First-principles data

Formula & System & Method & Result \\
\hline
Ga₃TeSe₂ & two-dimensional crystal & r²SCAN & electron affinity χ 3.69 eV \\
VSnSeS₃ & two-dimensional crystal & GGA-PBEsol & work function Φ 5.62 eV \\